First-principles data

compound & symmetry & case & theory & result & experiment \\
\hline
tetragonal TaO2I2 & I4/mmm, tetragonal & - & PBE & ρ_calc 5.33 g/cm^3; decomposition energy (negative if stable) 177 meV/atom; cohesive energy 4.93 eV atom⁻¹; N(EF) 0.96 per eV per atom & - \\
trigonal ZnGeP2O7 & P3, trigonal & - & r2SCAN & magnetic moment 0.0 μB/atom & - \\
rhombohedral dysprosium oxychloride & R-3m, rhombohedral & temperature: 300 & r2SCAN+rVV10 & lattice thermal conductivity along the most conductive direction at 300 K (dispersion-corrected r2SCAN) 19.4 W/(m·K); isotopically pure average lattice thermal conductivity at 300 K (r2SCAN, BTE) 13.65 W/(m·K); 4-phonon to total scattering rate ratio for heat-carrying modes (phonon BTE, r2SCAN, 300 K) 4 %; mean free path above which phonons carry half of the heat at 300 K (Boltzmann transport, r²SCAN) 46.1 nm & - \\
orthorhombic Ta2Nb & Fmmm, orthorhombic & - & PBEsol with the coupling to phonons & Sommerfeld coefficient 18.72 mJ/(mol K²) & - \\
NaCa3Cu2O6 & Cm & - & r2SCAN+rVV10 & computed band gap Eg 0.0 eV & - \\
monoclinic cesium pyrosulfate & Cm, monoclinic & - & r2SCAN & cell volume per atom 22 Å³/atom & - \\
cubic rubidium calcium bromide & - & - & HSE06 & computed min. direct gap 5.63 eV & - \\
cubic potassium fluoride & Pm-3m, cubic & - & r2SCAN+rVV10 & ρ_calc 3.08 g/cm^3; decomposition energy (negative if stable) 38 meV/atom; cohesive energy 3.83 eV atom⁻¹ & KF (Fm-3m): cohesive energy 3.77 eV per atom; KF (carobbiite, Fm-3m): density 2.524 g/cm³ (calculated from X-ray cell) \\
orthorhombic SrPbAlNbO6 & Imm2, orthorhombic & - & r2SCAN & cell volume per atom 14 Å³/atom & - \\
Ge2SiO6 & P-31m & - & r2SCAN & optical permittivity ε_opt 3.88; frequency of the lowest-lying optical mode 147 1/cm; maximum phonon frequency ω_max at Γ (with NAC) 840 1/cm; negative-permittivity bandwidth in the 770–1250 cm⁻¹ range 64 1/cm & - \\
Mg3Pt3ZnGe3 & P3m1 & - & r2SCAN, from the optical spectrum & conduction-electron plasma energy 4.97 eV & - \\
orthorhombic KAgO2 & Cmcm, orthorhombic & - & HSE06 & computed band gap Eg 2.6 eV & - \\